NiPtZn2 intermetallic in No. 123 was studied in r2SCAN meta-GGA, where its 3d orbital population per Ni atom (occupied states) equals 9.0, its mean energy of the filled nickel 3d states measured from the Fermi level equals -1.43 eV, its 5d orbital population per Pt atom (occupied states) equals 9.3, its mean energy of the filled platinum 5d states measured from the Fermi level equals -3.63 eV, its 3d orbital population per Zn atom (occupied states) equals 10 and its mean energy of the filled zinc 3d states measured from the Fermi level equals -7.44 eV.
Fr6Zn2O5 (francium zinc oxide) in No. 8 was studied in r2SCAN+rVV10, where its 3d orbital population per Zn atom (occupied states) equals 9.9, its occupied Zn 3d band center relative to the valence band maximum equals -5.10 eV, its 2p orbital population per O atom (occupied states) equals 5.4 and its occupied O 2p band center relative to the valence band maximum equals -1.21 eV.